{"formula": "AlAg₂KF₆", "sg": "Fm3̄m", "xc": "PBEsol+D3(BJ)", "remark": "doubtful: it includes the strain energy of another functional's geometry", "formation energy [eV per atom]": -2.15}
{"formula": "CuNi₂Ta", "sg": "I4/mmm", "xc": "LAK", "formation energy [eV per atom]": -0.11}
{"formula": "NiPdNbTa", "sg": "P4mm", "xc": "RPA@r2SCAN", "formation energy [eV per atom]": -0.27}
{"formula": "WAl₂O₆", "sg": "P3̄1m", "xc": "SCAN", "remark": "doubtful: it includes the strain energy of another functional's geometry", "formation energy [eV per atom]": -2.89}
{"formula": "Be₅HgCdS₇", "sg": "R3m", "xc": "PBEsol", "formation energy [eV per atom]": -0.80}
{"formula": "Pb₃Si₂", "sg": "R3̄m", "xc": "r²SCAN", "formation energy [eV per atom]": 0.35}
{"formula": "AlRh₄Mg₃", "sg": "P4/mmm", "xc": "HSE06", "remark": "doubtful: it includes the strain energy of another functional's geometry", "formation energy [eV per atom]": -0.83}
{"formula": "MoCaPb₂O₆", "sg": "C2/m", "xc": "N12", "formation energy [eV per atom]": -1.85}
{"formula": "Cu₂AgAu₃", "sg": "P4/mmm", "xc": "r2SCAN+rVV10", "formation energy [eV per atom]": -0.06}
{"formula": "AlIn₂P₂N", "sg": "Cm", "xc": "LDA", "remark": "doubtful: it includes the strain energy of another functional's geometry", "formation energy [eV per atom]": -0.42}
{"formula": "AuScMg₂", "sg": "F4̄3m", "xc": "r²SCAN", "formation energy [eV per atom]": -0.46}
{"formula": "Bi₂EuLi₃S₆", "sg": "C2/m", "xc": "r²SCAN", "formation energy [eV per atom]": -1.18}